Within r2SCAN+rVV10//rev-vdW-DF2, the reaction Al(C2H5)2(Cp)* → Al(C2H5)2* + (Cp)* on Al-terminated Al3Ta(110) (remark: this method puts whole depositions too far uphill) is found to have an energy change of the surface reaction, each species adsorbed on its own of -0.74 eV.

the aqueous cleavage of the Si-N bond of Si(OH)3-NH2 (a cluster model of silicon nitride) by water (4 further explicit waters, in pure water, associative path) was studied in r2SCAN-D4/SMD//B3LYP-D4 (remark: this method missed its lab check; in ωB97M-V/SMD it lies below a neighboring minimum, so is no barrier from that side), where its ΔG(TS2, 2 H transfers) vs. separated reactants at 25 °C equals 20.4 kJ/mol.

polar orthorhombic HfO₂ whose cation sites are 6.25% La and 3.12% Si, with 1.56% of the O sites vacant to compensate (stress-free, one quasi-random Hf29La2SiO63 cell) was studied in r2SCAN+rVV10 (remark: not checked against measurements; a more distorted form of the stress-free polar phase is lower), where its tr(ε∞)/3 equals 4.63.

Within r2SCAN+rVV10 + transition-state theory with a kT/h prefactor, regular Hf–O bond near the interface between amorphous SiO₂ and amorphous HfO₂ on top of it (2.1 Å into the amorphous HfO2 from interface 1, total charge 0, reaction: among the atoms of Hf-O + NH3, a step that breaks Hf-O, Hf-O, Hf-O, Hf-O, Hf-O, Hf-O, Hf-O and N-H and forms Hf-O, Hf-N, Hf-O and O-H) (remark: one path at one site in one model; a more direct path may be much lower; an end point may not be fully relaxed; more than one step, with one saddle converged; not checked against measurements) is found to have a common logarithm of the forward rate coefficient in s⁻¹, with zero-point correction, at 125 °C of -19.3 and a common logarithm of the forward rate coefficient in s⁻¹, with zero-point correction, at 400 °C of -5.9.

the CCHCHCHC + O → CCHCHCC + OH reaction with all species adsorbed on Ir(211) was studied in harmonic transition-state theory on RPBE//rev-vdW-DF2, where its common logarithm of the rate constant of the forward reaction in s⁻¹ per site, at 200 °C and unit coverages equals -3.4, its common logarithm of the rate constant of the forward reaction in s⁻¹ per site, at 300 °C and unit coverages equals -0.3, its common logarithm of the rate constant of the forward reaction in s⁻¹ per site, at 400 °C and unit coverages equals 1.9 and its log10 of the reverse rate constant in s⁻¹ at 300 °C, per site at unit coverages equals 0.9.

one Cr atom on free-standing monolayer h-BN with a six-atom hole (one ring) whose 6 rim atoms each carry one H (at the transition state for passing through) was studied in r2SCAN+rVV10, where its vertical distance from the sheet midplane equals 0.39 Å, its net Bader charge of Cr equals 0.63 e, its Hirshfeld-partitioned spin magnetization on Cr equals 4.72 μB, its total spin moment of the cell equals 6 μB, its nearest-neighbour Cr–H distance equals 1.81 Å and its nearest-neighbour Cr–N distance equals 2.30 Å.

The reaction OH(surface) + HF(g) → F(surface) + H2O(g) on 4H-SiC(0001), with one OH on each top Si atom, after replacing 1.0 OH per nm² by F (0.98 nm² cell) was studied in HSE06//r2SCAN+rVV10 (remark: r2SCAN+rVV10 missed its lab check on metals; on the hexagonally stacked one of this polytype's two terraces; the starting surface has a lower form), where its coverage-averaged reaction energy, 0 → this coverage equals -0.21 eV.

Within r2SCAN on r2SCAN+rVV10 geometries, reacted NF3 (split into N (on Al and Ru) and 3 × F (on Al and Ru)) on bare RuAl(110) surface (coverage 1.00 per nm²) (remark: other products may be lower) is found to have a work function Φ of the adsorbate/substrate system of 5.31 eV.

Within HSE06 on r2SCAN geometries, an O atom (bonded to 4 In; 3.57 Å from the defect) at an O vacancy (charge +2; the missing O was bonded to 4 In; nearest metals In at 1.9 Å, In at 2.3 Å, In at 2.6 Å, In at 2.8 Å and In at 3.0 Å) in amorphous In₂O₃ (a-In₂O₃) (remark: such values missed their lab check; a learned potential made the glass) is found to have an oxygen-17 quadrupolar coupling C_Q of 2.63 MHz.

Within ωB97M-V//r2SCAN+rVV10, Si₂H₆ on beta-Si₃N₄ (0001) having 6.0 OH/nm² plus 6.0 NH/nm² (coverage 0.67 per nm², intact) (remark: not checked against measurements; the surface is metastable, as it has a lower form) is found to have an adsorption energy E_ads (negative = exothermic) of -0.45 eV.

Within r2SCAN-D4/SMD//B3LYP-D4 with 12 explicit outer waters, the protolytic equilibrium [Cu(SO₄)(H₂O)₅] ⇌ [Cu(SO₄)(OH)(H₂O)₄]⁻ + H⁺ in aqueous medium (ligand, in any protonation state: sulfate) (remark: the same calculation in ωB97M-V/SMD missed its lab check; the method's mean absolute error on like measurements is 2.6 log units) is found to have a pKa (25 °C) of 4.5.

the reaction SiH2OH* → SiHOH* + H* on Mo(111) was studied in r2SCAN+rVV10//rev-vdW-DF2 (remark: not checked against measurements), where its energy change of the surface reaction, each species adsorbed on its own equals -0.18 eV.

Within dielectric-dependent range-separated hybrid r2SCAN, germanium atom replacing indium in a free-standing InSe monolayer (remark: such values missed their lab check) is found to have an ε(1+/0) − Ev of 2.13 eV, an Ec − ε(1+/0) of 1.05 eV, a vacuum-referenced (+1/0) charge transition level of -4.82 eV, an ε(0/1-) − Ev of 2.59 eV, an Ec − ε(0/1-) of 0.59 eV and a vacuum-referenced (0/-1) charge transition level of -4.35 eV.

A C atom (in C2H6N; bonded to 3 H and N, and to La of the surface; C-N 1.47 Å, C-surface La 3.06 Å) of the adsorbed product of the step Hf(NMe2)4 → Hf(NMe2)3* + NMe2* on bare hexagonal La₂O₃(0001) surface (coverage 0.83 per nm²) was studied in PBEsol ΔSCF on r2SCAN+rVV10 geometries (remark: its lab check passed, but had no case like this; the product may have lower forms; a little less sure, as it converged slowly), where its C 1s binding energy (referenced to the vacuum level of the adsorbate-free surface, calibrated to one measured line) equals 289.75 eV.

The etch step *NH + HBr(g) → Br (on 1 Ti) + *NH-H (HBr splitting its H-Br bond; once the site has reacted with 1 HBr) on bare TiN(100) surface (1.16 nm² cell) was studied in r2SCAN+rVV10, where its r(N-H) at the TS, bond formed equals 1.58 Å, its r(Br-H) at the TS, bond broken equals 1.58 Å and its minimum possible magnitude of the TS imaginary frequency equals 368 1/cm.

Within ωB97M-V/C-PCM//B3LYP-D4, Si–N bond cleavage by H₃PO₄ at Si(NH₂)₂-NH in the Si(NH₂)₂NH(SiH₂NH)₂ ring (silicon nitride cluster model) in aqueous solution (3 further explicit waters, etchant at 1 mol/L, associative path) (remark: this method missed its lab check; in ωB97M-V/SMD it lies below a neighboring minimum, so is no barrier from that side) is found to have a TS2 free energy referenced to the free reactants (H-transfer step, T = 25 °C) of -10.3 kJ/mol.